First-principles data

Formula  Space group  Case  Theory  Atomic volume [Å^3/atom]
Ge3Sn  Fm-3m  -  rSCAN  21
Ni3 Pt1  R3̄m, #166  -  GGA-PBEsol  12
cubic perovskite magnesium metastannate  -  under an applied pressure of 10 GPa  PW91  12
SnTi3O8  P3m1  -  SevenNet-l3i5 (machine-learned potential)  26